Calculated properties

compound & space group & theory & result \\
\hline
La3AgSi2 & Pnma & DFT-r2SCAN & number of electrons in occupied 5d states per La atom 2.1; occupied La 5d band center relative to the Fermi level -1.81 eV; number of electrons in occupied 4f states per La atom 0.1; occupied La 4f band center relative to the Fermi level -1.34 eV; number of electrons in occupied 4d states per Ag atom 9.7; occupied Ag 4d band center relative to the Fermi level -5.49 eV \\
OPdSc$_2$Y & P4/mmm & DFT-r2SCAN & 450 nm reflectance 38 %; 550 nm reflectance 47 %; 633 nm reflectance 43 %; 650 nm reflectance 43 % \\
K$_2$N$_4$O$_{12}$Pd & P2$_1$/c & r²SCAN shifted to the HSE06 gap & refractive index n along [010] at λ = 589 nm 1.55; refractive index at 589 nm at 29° to the c axis 1.72; index of refraction at 39° to the a-axis for a wavelength of 589 nm 1.74 \\
FNpSe & P$\bar{6}$m2 & DFT-r2SCAN & in-plane (ab) hole effective mass 35 mₑ; hole effective mass along the c axis 0.73 mₑ \\
Au$_2$MgZn & P4/mmm & DFT-r2SCAN & plasma frequency 8.54 eV; √⟨v_F²⟩ 14.1 ×10⁵ m/s; figure of merit ρ$_{0λ}$ 9.67 ×10⁻¹⁶ Ω m²; minimum plasma frequency 8.41 eV; largest intraband plasma frequency 8.61 eV; resistivity × MFP along the best axis 9.60 ×10⁻¹⁶ Ω m² \\
CuLaSe$_2$ & P2$_1$/c & DFT-r2SCAN & effective mass of electrons 0.49 mₑ \\
Ca$_2$Cl$_2$CuO$_{10}$Po$_4$ & P$\bar{1}$ & r²SCAN+U & formation energy from the elements -1.65 eV atom⁻¹ \\
YPtGa2Al4 & P4/mmm & DFT-r2SCAN & ratio of absorption cross-section to particle volume for a small sphere suspended in water at wavelengths of 400 to 700 nm 13 μm²/μm³; ratio of absorption cross-section to particle volume for a small sphere suspended in water at wavelengths of 700 to 1350 nm 5.0 μm²/μm³ \\
Bi2CoO6 & P42/mnm & r²SCAN+U & theoretical E$_{gap}$ with SO coupling 0.00 eV \\
Fe$_6$Ga$_6$Zr & Immm & DFT-r2SCAN & shortest Fe–Fe distance 2.48 Å; shortest Fe–Ga distance 2.53 Å; shortest Zr–Ga distance 2.80 Å \\
AgBiIn$_3$ & P2$_1$/m & r²SCAN+rVV10 & ε$_2$ at 3 eV excluding the intraband (Drude) term 9.0; ε$_2$ at 5 eV excluding the intraband (Drude) term 2.4 \\
AgBi$_2$O$_4$ & P4/ncc & DFT-r2SCAN & modulus of rigidity 14.9 GPa; modulus of elasticity 40.0 GPa; negative ratio of transverse to axial strain 0.34; theoretical density 8.29 g/cm3; inverse volume compressibility 42.4 GPa; A^U 8.2 \\
InLaO$_6$Te & P$\bar{3}$1c & DFT-HSE06 & theoretical E$_g$ (direct) 4.81 eV; theoretical E$_{gap}$ with SO coupling 4.77 eV; theoretical spin-orbit-corrected direct band-gap energy 4.80 eV \\
Ba$_2$Hf$_2$O$_7$Sr & I4/mmm & DFT-r2SCAN & bulk/shear modulus ratio 1.81; longitudinal wave speed c$_L$ 5.63 km s⁻¹; shear wave velocity 3.17 km s⁻¹; average sound velocity 3.53 km s⁻¹; Debye temperature θ$_D$ 421 K; minimum phonon thermal conductivity 1.1 W m-1 K-1 \\
C$_{17}$H$_{13}$N & C2/c & r²SCAN+rVV10 & hole mass 4° off the c-axis 16 mₑ; hole eff. mass (b direction) 21 mₑ \\
CeFeH$_8$Li$_2$ & P2/m & DFT-HSE06 & theoretical energy gap 1.53 eV \\
Ca$_2$STe & R$\bar{3}$m & r²SCAN+rVV10 & bulk/shear modulus ratio 1.48; longitudinal wave speed c$_L$ 5.12 km s⁻¹; shear wave velocity 3.06 km s⁻¹; average sound velocity 3.38 km s⁻¹; Debye temperature θ$_D$ 335 K; minimum phonon thermal conductivity 0.69 W m-1 K-1 \\
AlGa$_2$Ni$_5$ & I4/mmm & DFT-r2SCAN & ratio of absorption cross-section to particle volume for a small sphere suspended in water at wavelengths of 400 to 700 nm 23 μm²/μm³; ratio of absorption cross-section to particle volume for a small sphere suspended in water at wavelengths of 700 to 1350 nm 4.5 μm²/μm³ \\
SrCr4S7 & P21 & DFT-r2SCAN & formation energy from the elements -1.25 eV atom⁻¹ \\
NaCrP$_2$O$_7$ (sodium chromium pyrophosphate) & P2$_1$/c & r²SCAN+U & average Bader volume per Na atom 8.8 Å³; average Bader volume per Cr atom 7.6 Å³; average Bader volume per P atom 2.8 Å³; average Bader volume per O atom 14.8 Å³ \\
LaNiSb & P6$_3$mc & DFT-r2SCAN & theoretical E$_{gap}$ with SO coupling 0.00 eV \\
PtRh$_4$Y$_5$ & P4/mmm & DFT-r2SCAN & Fermi-level DOS including spin-orbit effects 0.49 per eV per atom; cohesive energy with SOC 5.60 eV atom⁻¹ \\
TiMnIrSn & F-43m & DFT-r2SCAN & Mn spin moment magnitude (with SOC) 3.52 μ_B \\
CuMnNiZn & F$\bar{4}$3m & DFT-r2SCAN & number of electrons in occupied 3d states per Zn atom 10; occupied Zn 3d band center relative to the Fermi level -7.44 eV \\
TiCo4Al3 & I4/mmm & DFT-r2SCAN & ratio of absorption cross-section to particle volume for a small sphere suspended in water at wavelengths of 400 to 700 nm 11 μm²/μm³; ratio of absorption cross-section to particle volume for a small sphere suspended in water at wavelengths of 700 to 1350 nm 6.3 μm²/μm³ \\
AuSSrTe$_2$Y & Cmcm & r²SCAN with spin–orbit coupling & SOC-induced valence-band spin splitting 0.00 meV; valence-band spin-splitting coefficient α 0.00 eV Å; conduction band spin-splitting energy 0.00 meV; spin-splitting coefficient α for conduction electrons 0.00 eV Å \\
Mg$_2$RuY & Cmcm & DFT-r2SCAN & yttrium 4d density of states at the Fermi energy per eV per yttrium atom 0.77; ruthenium 4d density of states at the Fermi energy per eV per ruthenium atom 0.76 \\
Cs2CaCu3F12 & R-3m & DFT-r2SCAN & EFG V$_{zz}$ (Cs) -1.40 ×10²¹ V/m²; quadrupole asymmetry parameter for cesium 0.39; unsigned quadrupole coupling constant (QCC) of Cs 0.116 MHz; highest zero-field quadrupole resonance frequency of the Cs nuclei 0.024 MHz; EFG V$_{zz}$ (Ca) 2.41 ×10²¹ V/m²; quadrupole asymmetry parameter for calcium 0.02 \\
FeSbY$_4$ & C2/c & DFT-r2SCAN & formation energy from the elements -0.39 eV atom⁻¹ \\
CuNa$_4$O$_6$Po & C2/c & DFT-r2SCAN & theoretical E$_g$ (direct) 1.02 eV; theoretical E$_{gap}$ with SO coupling 1.04 eV \\
Ca$_2$MnO$_6$Sb & P2$_1$/m & r²SCAN+U shifted to the HSE06 gap & long-wavelength index of refraction 2.03; high-frequency dielectric constant ε$_∞$ 4.12; refractive index at 589 nm 2.12; birefringence in the long-wavelength limit 0.173; optical birefringence at 589 nm 0.254; direct absorption onset at α = 1 μm⁻¹ 2.61 eV \\
Zr4FeNiAs2 & Pm & DFT-r2SCAN & average Bader volume per Zr atom 15.2 Å³; average Bader volume per Fe atom 18.7 Å³; average Bader volume per Ni atom 18.5 Å³; average Bader volume per As atom 22.5 Å³ \\